{"formula": "Ti2NAs", "sg": "R3m", "case": "(11-20) surface, 7.8 Å film", "xc": "HSE", "electronic density of states near the Fermi level (within about 0.2 eV) [states/eV per atom]": 0.232}
{"formula": "Zr3CoBi", "sg": "P21/m", "case": "(001) surface, 13.9 Å film", "xc": "GGA-PBEsol", "work function φ [eV]": 3.38}
{"formula": "CsSnF3", "sg": "Pnma", "case": "(010) surface, 4.5 Å film", "xc": "GGA-PBEsol", "electron affinity [eV]": 1.19}
{"formula": "Nb2CN", "sg": "P-6m2", "case": "O substituting for N (site 2 of 2), 1 in 12", "xc": "HSE", "remark": "doubtful: it includes the strain energy of another functional's geometry", "ΔE_sub [eV]": -1.66}
{"formula": "monoclinic La5Ir2O12", "sg": "C2/m", "case": "Mn_Ir defect, 1-in-4 replacement", "xc": "HSE", "remark": "doubtful: the cells may be in different spin or electronic states, so their differences needn't come from the stated change", "ΔE_sub [eV]": -4.44}
{"formula": "Sr6MgAg", "case": "film with its surfaces parallel to the (100) planes, thickness ≈ 9 Å, indexed as {110} in the underlying tetragonal cell, Cd substituted for the outermost Mg", "xc": "HSE", "electronic density of states near the Fermi level (within about 0.2 eV) [states/eV per atom]": 0.930}
{"formula": "tetragonal strontium tungsten oxide", "case": "Te_W defect, 1-in-10 replacement", "xc": "HSE", "calculated largest gap near EF [eV]": 5.370, "calculated occupied-unoccupied gap [eV]": 5.370}
{"formula": "AgGaP2Se6", "sg": "P-31c", "case": "sheet, 1 layer", "xc": "SCAN", "calculated band gap Eg [eV]": 1.35, "experiment": "bulk AgGaP2Se6 (β, trigonal): band gap = 1.91 eV"}